Task: estimate the LC-ωPBE-D3(BJ)/SMD//B3LYP-D4 result for the aqueous-phase scission of the Si-C linkage by HF2⁻ in the Si(OSiH3)(OH)2-CH3 cluster representing an organosilicate low-κ dielectric (1 M etchant, 3 more waters treated explicitly, associative channel, distinct from the lowest-lying path found) (remark: this method missed its lab check).
Answer: Gibbs energy barrier at 25 °C (largest rise from the reactants or any minimum reached first) 167.7 kJ/mol

Q: What does DFT-LDA give for Y-doped wurtzite GaN with Y on 33.3% of cation sites (uniform switching path through layered-hexagonal, (0001) film, ε_biax = -1%, one quasirandom Ga32Y16N48 cell) (remark: the same calculation in r2SCAN+rVV10 missed its lab check; real films switch at far lower fields)?
A: The intrinsic coercive field from the path's steepest slope (forward) is 30.7 MV/cm and the intrinsic coercive field from the path's steepest slope (backward) is 31.9 MV/cm.

Task: estimate the ωB97M-V//ωB97X-D3(BJ) result for BiS(g) + e⁻ → Bi⁻(g) + S(g) (remark: not checked against measurements).
Answer: thermochemical threshold energy at 0 K 2.15 eV

Q: What does LAK ΔSCF on r2SCAN geometries give for an N atom (bonded to 5 Ti at 2.04 to 2.16 Å; 4.0 Å from the defect's centre; in the electrode's outer plane) at Y on Al's site (3.6 Å into the amorphous Al2O3 from the electrode's outer plane) in a stack of TiN(001)/a-Al2O3/TiN(001) MIM structure with 5.2 added oxygen atoms per nm² (remark: atoms' shifts narrowly missed their lab check; one small model of the interface; the stack has a lower, rebuilt form; includes a wider rearrangement of the stack; atoms move off their sites)?
A: The core-level N 1s binding-energy shift (relative to the same atom without the defect) is -0.13 eV.

Task: estimate the GGA-PBEsol result for the polar Pca2₁ phase of ZrO2 with 6.25 cat.% Al and compensating vacancies on 1.56% of O sites, the Al filling adjacent cation planes perpendicular to b in turn (0 GPa, relaxed Zr30Al2O63 supercell, single domain, 1-axis on the long axis, 3-axis on the polarization vector as defined from cubic fluorite) (remark: not checked against measurements).
Answer: piezoelectric constant d33 -3.2 pm/V, piezoelectric constant d31 -3.9 pm/V, piezoelectric constant d32 -2.8 pm/V, piezoelectric constant d15 -3.9 pm/V, piezoelectric constant d24 13.4 pm/V and piezoelectric constant d33,f of a clamped film (along c) -5.01 pm/V

Q: What does LC-ωPBE-D3(BJ)/SMD//B3LYP-D4 give for rupture of the silicon–carbon bond of the low-k organosilicate model compound Si(OH)F2-CH3 by the F⁻ anion in an aqueous medium (microsolvated by 3 extra waters, 1 mol/L etchant, associative route) (remark: this method missed its lab check)?
A: The Gibbs energy of the reactant complex relative to the separated reactants (25 °C) is 25.6 kJ/mol, the Gibbs energy of the first transition state relative to the separated reactants (Si-F forms, 25 °C) is 32.4 kJ/mol, the Gibbs energy of the intermediate relative to the separated reactants (adduct, 25 °C) is 22.3 kJ/mol, the Gibbs energy of the second transition state relative to the separated reactants (Si-O forms, Si-C breaks and H transfer, 25 °C) is 159.3 kJ/mol and the Gibbs energy of the product complex relative to the separated reactants (25 °C) is -79.4 kJ/mol.

Task: estimate the r2SCAN ΔSCF on r2SCAN+rVV10 geometries result for a C atom (bonded to 3 H and C; one of 2 alike) of intact adsorbed iPrOH on clean CoSi2(111) surface with Si–Co–Si trilayer termination (areal coverage of 0.91 per square nanometer) (remark: its lab check passed, but had no case like this; the hole is probably overscreened in this small cell).
Answer: core-level C 1s binding energy (from the Fermi level, calibrated to one measured line) 285.47 eV

Task: estimate the HSE06+D3(BJ)//r2SCAN+rVV10 result for Rh_2/α-Al2O3(0001) (clean surface) (most favorable adsorption geometry found, cluster unreacted with the surface) (remark: the same calculation in r2SCAN+rVV10 missed its lab check; the flat form isn't level).
Answer: binding energy per atom against isolated adatoms (positive if bound) 0.55 eV, energy to detach one atom as an isolated adatom 1.10 eV and binding energy per atom against free atoms (positive if bound) 2.46 eV

Task: estimate the r2SCAN+rVV10 result for defective monoclinic HfO2 (P21/c) containing non-charge-compensated O vacancies, 1.56% of O sites (Hf32O63 cell, energetically most favorable orientation of this phase when held to the polar phase's (001) plane at 0% equibiaxial strain).
Answer: mean Bader charge of Hf 2.68 e and mean Bader charge of O -1.36 e

Task: estimate the DD-PBE0 result for oxygen vacancy in amorphous In–Ga–Zn–O (In:Ga:Zn = 4:1:1) (number of atoms: 174, sample index: 2, Fermi level: CBM, reference: ½O2) (remark: a learned potential made the glass; not checked against measurements; the highest saddle's energy is only estimated; corrected for the glass's own relaxation).
Answer: lowest formation energy plus long-range migration barrier (charge +2) 3.88 eV

Q: What does rev-vdW-DF2 give for SiCH3 adsorbed on Si-terminated TiSi2(111) (Strukturbericht C54)?
A: The net Bader charge on the adsorbate is -0.15 e, the work function change on adsorption (one adsorbate per 1.36 nm²) is -0.26 eV and the highest harmonic wavenumber of the adsorbate is 3028 cm-1.

Q: What does LAK + Boltzmann transport with a constant relaxation time give for V2P (No. 62) (after r2SCAN structural relaxation, unit cell with b < a < c) (remark: the same calculation in r2SCAN missed its lab check on Hall coefficients for a constant mean free path)?
A: The ordinary weak-field Hall coefficient at 295 K (negative if electron-like) (field along a) is -1.80 ×10⁻¹⁰ m³/C, the ordinary weak-field Hall coefficient at 295 K (negative if electron-like) (field along b) is -3.21 ×10⁻¹⁰ m³/C, the ordinary weak-field Hall coefficient at 295 K (negative if electron-like) (field along c) is -2.07 ×10⁻¹⁰ m³/C and the ordinary weak-field Hall coefficient at 295 K (negative if electron-like) (averaged over directions) is -2.36 ×10⁻¹⁰ m³/C.

Q: What does ωB97M(2) with measured sublimation enthalpies give for the reaction AlI3(g) + 1/4 [CuCl]4(g) → Cu(s) + AlClI2(g) + 1/2 I2(g) (remark: the same calculation in ωB97M-V missed its lab check)?
A: The reaction enthalpy at 298 K is 0.25 eV.

Task: estimate the PBEsol + Boltzmann transport with a constant mean free path result for Hf2Al (No. 140) (DFT-r2SCAN optimised crystal structure) (remark: not checked against measurements).
Answer: transverse orbital magnetoresistance Δρ/ρ (averaged over three axes, with field times mean free path at 100 T nm) 2.3 %, transverse orbital magnetoresistance Δρ/ρ (averaged over three axes, with field times mean free path at 1000 T nm) 49 %, longitudinal orbital magnetoresistance Δρ/ρ (averaged over three axes, with field times mean free path at 100 T nm) 1.2 % and longitudinal orbital magnetoresistance Δρ/ρ (averaged over three axes, with field times mean free path at 1000 T nm) 21 %

Q: What does harmonic transition-state theory on RPBE//rev-vdW-DF2 give for the reaction Ti(CH3CH(CH2)CH3)(N(CH3)2)2Cl* → Ti(N(CH3)2)2Cl* + CH3CH(CH2)CH3* on Al-terminated Al3Ti(110)?
A: The log10 of the forward rate constant in s⁻¹ (200 °C) is 10.3, the log10 of the forward rate constant in s⁻¹ (300 °C) is 10.9, the log10 of the forward rate constant in s⁻¹ (400 °C) is 11.2 and the log10 of the backward rate constant in s⁻¹ (300 °C, per site at unit coverages) is -0.2.

Task: estimate the r²SCAN result for a freestanding 2.66-nm-diameter nanowire oriented along the [110] direction of Al (No. 225) (99-atom repeat unit).
Answer: mean change in bond length on relaxing from the ideal cut -0.2 % and largest distance between nuclei across the wire 26.3 Å

Q: What does detailed balance with unit sticking on r2SCAN+rVV10//rev-vdW-DF2 give for AlH2Cl* on Al/Rh-terminated RhAl(110) (remark: the same calculation in rev-vdW-DF2 missed its lab check on binding energies)?
A: The log10 of the desorption rate constant in s⁻¹ (200 °C) is -22.1, the log10 of the desorption rate constant in s⁻¹ (300 °C) is -15.5 and the log10 of the desorption rate constant in s⁻¹ (400 °C) is -10.9.

Q: What does LAK with a full core hole on r2SCAN geometries give for an O atom (of a hydroxyl; neighbours Zn at 2.03 Å (which has 4 O), Zn at 2.05 Å (5 O), In at 2.26 Å (5 O); H at 0.979 Å; 0.98 Å from the defect) at interstitial H (charge +1; as a hydroxyl; nearest metals Zn at 2.3 Å, Zn at 2.4 Å, Zn at 2.4 Å, In at 2.5 Å and Ga at 3.0 Å) in amorphous In-Ga-Zn oxide (In:Ga:Zn = 4:2:3) (1 eV broadening, energy scale calibrated to ZnO's measured peak) (remark: not checked against measurements; a learned potential made the glass)?
A: The peak cross-section of the O K-edge absorption (1st of 2 peaks) is 1.57 Mb and the peak cross-section of the O K-edge absorption (2nd of 2 peaks) is 0.45 Mb.

Task: estimate the RPBE//rev-vdW-DF2 result for the reaction CHCH2CH2C* → CCH2CH2C* + H* on Ir(211) (remark: not checked against measurements).
Answer: reaction energy (each species adsorbed separately) -0.42 eV

Q: What does HSE06 on r2SCAN geometries give for an O atom (bonded to 2 In and 2 Zn; 2.88 Å from the defect) at an O vacancy (charge 0; the missing O was bonded to 3 In and 1 Zn; nearest metals In at 1.7 Å, In at 1.8 Å, In at 2.7 Å, Zn at 2.7 Å and In at 3.6 Å) in a-InGaZnO (In:Ga:Zn = 5:1:3) (remark: such values missed their lab check; a learned potential made the glass)?
A: The quadrupole coupling C_Q of ¹⁷O is 3.03 MHz.

Task: estimate the RPBE//r2SCAN+rVV10 result for the reaction C (second layer) + Si (top layer) → C (top layer) + Si (second layer) (direct exchange between the top two layers; the two bonded atoms swap places directly, with no adatom or vacancy to help) on strained Si(001)-2x1:H (+3.0% in-plane, negative for compression) (2.51 nm² simulation cell) (remark: not checked against measurements).
Answer: reaction energy -0.67 eV

Q: What does scalar-relativistic PBE0 give for an isolated neutral Mg–Sc atom pair (lowest-energy electronic solution found, vs. two non-interacting atoms) (remark: not checked against measurements)?
A: The interaction energy (1.6 Å apart) is 8.352 eV, the interaction energy (1.8 Å apart) is 4.673 eV, the interaction energy (2 Å apart) is 2.557 eV, the interaction energy (2.2 Å apart) is 1.296 eV, the interaction energy (2.4 Å apart) is 0.591 eV and the interaction energy (2.6 Å apart) is 0.250 eV.

Task: estimate the RPBE//rev-vdW-DF2 result for AlHCl on the Al-terminated (110) surface of Al3Ta (remark: the same calculation in rev-vdW-DF2 missed its lab check).
Answer: formation energy (against Al(s) and HCl(g)) -1.31 eV

Q: What does HISS + one-dimensional multiphonon theory with HSE06 coupling give for Sb on Si's site in α-quartz SiO2 (P3221) (net spin 0 μB at charge +1 and 1 μB at charge 0) (remark: one vibration describes it poorly; depends on where the coupling is taken; such values missed their lab check badly, and real capture can be far faster)?
A: The direct multiphonon capture cross-section at 300 K (hole capture at charge 0) is 1.8e-22 cm².

Q: What does PBE0-D3(BJ)/SMD//B3LYP-D4 with no outer waters give for the aqueous conversion of [Zn(H2P2O7)(H2O)4] (octahedral, singlet, ligand bound by 2 phosphoryl O, protonated at phosphoryl O ×2) to [Zn(H2P2O7)(H2O)5] (octahedral, singlet, ligand bound by 1 phosphoryl O, protonated at phosphoryl O ×2) (balanced by liquid water; ligand, in any protonation state: pyrophosphate) (remark: not checked against measurements)?
A: The standard Gibbs energy change at 25 °C is 6.8 kJ/mol.

Q: What does r²SCAN give for a Zn atom (bonded to 4 O; 3.25 Å from the defect) at interstitial H (charge -1; as a hydroxyl; nearest metals Ga at 2.5 Å, Ga at 2.6 Å, Zn at 2.6 Å, In at 2.8 Å and Ga at 2.8 Å) in amorphous In-Ga-Zn oxide (In:Ga:Zn = 1:2:1) (remark: such values missed their lab check; a learned potential made the glass; it may ionize in a larger cell; metals trap two of the electrons, and in HSE06 such forms are almost never as stable as charge +1)?
A: The quadrupole coupling C_Q of ⁶⁷Zn is 25.7 MHz and the field-gradient asymmetry η is 0.33.

Task: estimate the transition-state theory on rev-vdW-DF2//r2SCAN+rVV10 (no better than guessing on published processes) result for the initial uptake of tetrakis(ethylmethylamido)hafnium after the inhibitor acetylacetone (enol) (100 Pa; a layer with a one-molecule gap in each cell wherever it stays) on bare W(110) versus amorphous Si3N4 with 4.3 NH2 and 4.3 NH per nm² (precursor pressure at the surface 10 Pa) (remark: this method missed its lab check on sticking probabilities; first steps on ideal surfaces, not a film's selectivity; one patch of a glass that a learned potential made; the slab has a lower form; this approach missed its lab check on selectivity; uptake on W(110) is rough).
Answer: log10 of the uptake rate on W(110) over that on Si3N4 (150 °C) -4.8, log10 of the uptake rate on W(110) over that on Si3N4 (250 °C) -4.3 and log10 of the uptake rate on W(110) over that on Si3N4 (350 °C) -4.0

Task: estimate the r²SCAN result for a P vacancy neighboring H in an interstitial position in zincblende InP (No. 216) (charge state +2).
Answer: Bader charge of In (one atom 2.1 Å from the defect's centre) 0.84 e, Bader charge of In (mean over 2 atoms 3.0 Å from the defect's centre) 0.78 e, Bader charge of In (one atom 3.1 Å from the defect's centre) 0.79 e, Bader charge of P (mean over 3 atoms 3.9 Å from the defect's centre) -0.81 e, Bader charge of P (mean over 5 atoms 4.2 Å from the defect's centre) -0.80 e and Bader charge of P (mean over 3 atoms 4.4 Å from the defect's centre) -0.81 e

Task: estimate the r2SCAN+rVV10 result for the ligand transfer F* + GeCl4 → Cl* + GeFCl3, which hands Cl to a top Al atom (originally bonded to 5 F) on α-AlF3(01-12), 5c site (in-plane supercell area: 1.92 nm2) (remark: not checked against measurements).
Answer: adsorption energy before reaction (negative if bound) -0.73 eV and reaction energy (from the separated reactants to the adsorbed products, before desorption) -0.37 eV

Q: What does RPBE give for a vacant O site near the interface of orthorhombic-phase Hf0.5Zr0.5O2(100) on amorphous SiO2 (0.3 Å into the orthorhombic Hf0.5Zr0.5O2 from interface 1, total charge 0, reaction: the O vacancy + H2 → 2 H on its cations) (remark: one path at one site in one model; the bonds that change differ from those named; not checked against measurements)?
A: The reverse barrier is 1.66 eV.

Q: What does GGA-PBEsol give for atomic site-swapping disorder in Al5Mo (No. 167) (long-range atomic order 0.74, ordered limit 1, random limit 0)?
A: The shortest distance from Mo to the nearest Mo is 2.52 Å, the shortest distance from Mo to the nearest Al is 2.57 Å and the shortest distance from Al to the nearest Al is 2.59 Å.

Q: What does transition-state theory on optB88-vdW//r2SCAN+rVV10 give for (1-ethyl-1,4-cyclohexadiene)(ethylbenzene)ruthenium adsorbed on a full inhibitor layer of acetylacetone (enol) (bound by Hacac → C5H7O2* + ½ H2; 2.5 per nm²) on clean (0001) facet of Ru (at a gas pressure of 10 Pa, in a 1.57 nm² simulation cell) (remark: not checked against measurements; with estimated vibrations)?
A: The log10 of the equilibrium fractional coverage by the intact molecule, ignoring reactions (250 °C) is -4.1.